Computed values

## K2Li2HfSe4 (potassium lithium hafnium selenide) (C2/m)
DFT (PBEsol) results
G_VRH: 21.18 GPa
E_VRH: 52.57 GPa
VRH Poisson's ratio: 0.241
polycrystalline longitudinal elastic wave velocity vl: 3.673 km/s
shear sound speed (polycrystalline): 2.145 km/s

## Ca2MgSbBi (Cmc21)
MACE-MPA-0 (machine-learned potential) results
G_VRH: 21.78 GPa
E_VRH: 54.03 GPa
VRH Poisson's ratio: 0.240
polycrystalline longitudinal elastic wave velocity vl: 3.683 km/s
shear sound speed (polycrystalline): 2.154 km/s
θD^el: 226.9 K

## Bi2Sr3O4Te2 (R-3m)
SevenNet-l3i5+D3(BJ) (machine-learned potential) results
G_VRH: 24.10 GPa
E_VRH: 64.37 GPa
elastic constant C11: 105.8 GPa
elastic constant C12: 58.78 GPa
elastic constant C13: 43.93 GPa
elastic constant C33: 87.80 GPa

## Cu2In2SnSb (copper indium tin antimonide) (R3m), lattice fixed to that of Au2In2SnSb
MACE-MPA-0 (machine-learned potential) results
G_VRH: 8.93 GPa
E_VRH: 24.37 GPa
elastic constant C11: 40.62 GPa
elastic constant C12: 21.78 GPa
elastic constant C13: 25.96 GPa
elastic constant C33: 42.76 GPa

## SnIn4Se7 (tin indium selenide) (P-3m1)
r2SCAN+rVV10 results
G_VRH: 18.27 GPa
E_VRH: 47.42 GPa
elastic constant C11: 92.78 GPa
elastic constant C12: 40.84 GPa
elastic constant C13: 20.93 GPa
elastic constant C33: 40.52 GPa

## SiGe3C (Imm2)
MACE-MPA-0 (machine-learned potential) results
G_VRH: 36.32 GPa
E_VRH: 96.49 GPa
VRH Poisson's ratio: 0.328
HV (empirical estimate): 5.485 GPa
polycrystalline longitudinal elastic wave velocity vl: 5.384 km/s
shear sound speed (polycrystalline): 2.722 km/s

## Rb2NaAuH6 (I4/mmm)
PET-MAD-S 1.6 (machine-learned potential) results
G_VRH: 12.79 GPa
E_VRH: 29.67 GPa
elastic constant C11: 34.86 GPa
elastic constant C12: 7.51 GPa
elastic constant C13: 5.31 GPa
elastic constant C33: 26.49 GPa

## Ba2MnMoO6 (Fm-3m)
DFT (PBEsol) results
remark: doubtful: the k-mesh, or the interpolation on it, may be too coarse
G_VRH: 44.10 GPa
E_VRH: 113.8 GPa
elastic constant C11: 107.8 GPa
elastic constant C12: 82.13 GPa

## La2SiBr2 (R-3m)
rVV10 results
G_VRH: 15.19 GPa
E_VRH: 38.67 GPa
elastic constant C11: 67.30 GPa
elastic constant C12: 19.96 GPa
elastic constant C13: 16.20 GPa

## Fe-Pd-Ni compound FePdNi (I4mm)
MACE-MPA-0 (machine-learned potential) results
G_VRH: 68.30 GPa
E_VRH: 180.6 GPa
relative energy E_rel (reference: C2/m structure): 1.36 meV per atom
VRH Poisson's ratio: 0.322
polycrystalline longitudinal elastic wave velocity vl: 5.251 km/s
shear sound speed (polycrystalline): 2.690 km/s

## HgS (mercury sulfide) (R3m)
PET-OMat-S (machine-learned potential) results
G_VRH: 16.25 GPa
E_VRH: 43.87 GPa
elastic constant C11: 71.96 GPa
elastic constant C12: 40.23 GPa
elastic constant C13: 32.93 GPa
elastic constant C33: 82.81 GPa

## Sr-Mg-Zn-Ga compound SrMgZn2Ga2 (P-3m1)
PET-OMat-S (machine-learned potential) results
G_VRH: 22.18 GPa
E_VRH: 56.90 GPa
elastic constant C11: 89.20 GPa
elastic constant C12: 29.42 GPa
elastic constant C13: 25.39 GPa
elastic constant C33: 61.05 GPa